Computed values

1. free-standing (111) slab of polar orthorhombic (Pca21) ZrO2 with 5 cation layers, spontaneous polarization along c, positive termination gains 1 Cl⁻ and negative termination gains 1 H⁺, both per 46 Å²: r2SCAN+rVV10 (remark: not checked against measurements) out-of-plane distance between metal-ion layers 1 and 2, numbered from the positively poled face 2.968 angstrom, out-of-plane distance between metal-ion layers 2 and 3, numbered from the positively poled face 2.960 angstrom, out-of-plane distance between metal-ion layers 3 and 4, numbered from the positively poled face 2.969 angstrom, out-of-plane distance between metal-ion layers 4 and 5, numbered from the positively poled face 2.954 angstrom
2. antipolar Pbca HfO2 (010) slab in vacuum (6 cation layers), indexed with a = 10.0 Å, b = 5.2 Å, c = 5.0 Å, coverage of 2 H2O per 50 Å² on each surface: r2SCAN+rVV10 (remark: not checked against measurements) separation of cation layers 1 and 2 (layer 1 outermost, mean of the two faces) 2.570 angstrom, separation of cation layers 2 and 3 (layer 1 outermost, mean of the two faces) 2.619 angstrom, separation of cation layers 3 and 4 (layer 1 outermost, mean of the two faces) 2.603 angstrom
3. 4-cation-layer unsupported (101) slab of anatase TiO2 (space group I41/amd), 2×1 supercell, 1 NH3 adsorbed on each surface per 39 Å² cell: r2SCAN+rVV10 (remark: not checked against measurements; sensitive to the arrangement of H) interplanar spacing of cation planes 1 and 2, indexed from the surface with the higher vacuum energy level 3.517 angstrom, interplanar spacing of cation planes 2 and 3, indexed from the surface with the higher vacuum energy level 3.493 angstrom, interplanar spacing of cation planes 3 and 4, indexed from the surface with the higher vacuum energy level 3.516 angstrom
4. a free-standing (-101) film of 10 cation layers cut from monoclinic (P21/c) Hf0.5Zr0.5O2, Hf and Zr in alternate planes, bare: r2SCAN+rVV10 (remark: not checked against measurements) separation of cation layers 1 and 2 (layer 1 outermost, mean of the two faces) 1.788 angstrom, separation of cation layers 2 and 3 (layer 1 outermost, mean of the two faces) 1.938 angstrom, separation of cation layers 3 and 4 (layer 1 outermost, mean of the two faces) 1.998 angstrom, separation of cation layers 4 and 5 (layer 1 outermost, mean of the two faces) 1.956 angstrom, separation of cation layers 5 and 6 (layer 1 outermost, mean of the two faces) 1.972 angstrom